| Crystal | Symmetry | System | Functional | Remark | Defect formation energy [eV] |
|---|---|---|---|---|---|
| ordered Si3.5Ge1.5C2 | R3, no. 146 | neutral vacancy on the Si sublattice (next to 1 C), 42-atom supercell, elemental reference states | AM05 | doubtful: it includes the strain energy of another functional's geometry | 1.97 |